DFT results

Ba2Au4ZnGaIn2 (C222) was studied in DFT-LDA (remark: doubtful: it includes the strain energy of another functional's geometry), where its formation energy equals -0.52 eV/atom.